DFT results

crystal & system & theory & remark & E(+1/0) − E$_{v}$, 1L-WSe$_{2}$ [eV] & E(+1/-1) − E$_{v}$, 1L-WSe$_{2}$ [eV] & E(0/-1) − E$_{v}$, 1L-WSe$_{2}$ [eV] \\
\hline
Hf2=O• dangling bond near the a-HfO$_{2}$/1L WSe$_{2}$ interface & 1.2 Å into the amorphous HfO2 from interface 2 & TASK & one site in one model; one charge is only metastable; the same calculation in HSE06 missed its lab check & -0.47 & -0.76 & -1.05 \\